compound, case, functional, Bader effective charge of indium in the ground state [e], "Bader charge on core-ionised In, counting the hole's positive charge [e]"
clean InP(110) surface, "surface In atom (bonded to 3 P, and to N of the adsorbate; 0.3 Å below the adsorbate-free surface's top heavy atom) beside intact adsorbed SiMe3(NMe2), coverage 0.68 per nm²", r2SCAN on r2SCAN+rVV10 geometries, 0.99, 1.15